According to MACE-MPA-0 (machine-learned potential), MgNi (P63/mmc) has a formation energy of -0.15 eV per atom.

According to DFT-HSE06, HfCu2Si2 (I4/mmm) (remark: doubtful: it includes the strain energy of another functional's geometry) has a formation energy of -0.39 eV per atom.

At the BEEF-vdW level, Zr4GaPN2 (P-6m2) (remark: doubtful: it includes the strain energy of another functional's geometry) shows a formation energy of -1.29 eV per atom.

At the DFT-HSE06 level, Cu3Si2 (R-3m) (remark: doubtful: it includes the strain energy of another functional's geometry) shows a formation energy of 0.12 eV per atom.

At the r2SCAN+rVV10 level, CsAgPbF6 (P312) shows a formation energy of -2.17 eV per atom.

According to r2SCAN+SOC, Sc3Ir2Cu (Cmmm) (remark: doubtful: it includes the strain energy of another functional's geometry) has a formation energy of -0.86 eV per atom.

According to SevenNet-0 (machine-learned potential), MgCd2CuO4 (Cmmm) has a formation energy of -1.24 eV per atom.

At the DFT (LDA) level, InFeIr2O7 (Imma) (remark: not the ground state; doubtful: it includes the strain energy of another functional's geometry) shows a formation energy of -1.30 eV per atom.

At the SevenNet-0 (machine-learned potential) level, U2O2Te (I4/mmm) shows a formation energy of -2.29 eV per atom.

According to DFT-r2SCAN, La8AgCu2 (C2/m) has a formation energy of -0.11 eV per atom.

At the DFT-HSE06 level, Nb3Ru4Ga (R-3m) shows a formation energy of -0.53 eV per atom.

At the DFT-PBEsol level, MgAlScCd (I4/mmm) shows a formation energy of -0.22 eV per atom.

At the r2SCAN+D4 level, FrNa2P (Pmmn) shows a formation energy of -0.38 eV per atom.

According to DFT-r2SCAN, zirconium dodecaboride (Fm-3m) has a formation energy of -0.23 eV per atom.

At the PET-MAD-S 1.6+D3(BJ) (machine-learned potential) level, AlGa3S4F4 (P3m1) shows a formation energy of -1.81 eV per atom.

According to optB88-vdW, Hf5ZrRu6 (Cmmm) (remark: doubtful: it includes the strain energy of another functional's geometry) has a formation energy of -0.84 eV per atom.